Simulation summary

| Crystal | Theory | Remark | Result |
|---|---|---|---|
| Si-terminated NiSi2(111) with one Ni atom 3.8 Å below the surface replaced by Pt | r²SCAN+rVV10 on rescaled rev-vdW-DF2 geometries | the same calculation in rev-vdW-DF2 missed its lab check on pure metals | substitution energy (Pt taken from solid Pt, Ni returned to ferromagnetic solid Ni) 0.03 eV |
| Mo substituting for one Ir atom at a depth of 2.3 Å in Al/Ir-terminated IrAl(110) | r²SCAN+rVV10 on rescaled rev-vdW-DF2 geometries | the same calculation in rev-vdW-DF2 missed its lab check on pure metals | substitution energy (Mo taken from solid Mo, Ir returned to solid Ir) 2.59 eV; segregation energy (from the like site 4.4 Å deep, negative if this site is favored) 0.20 eV |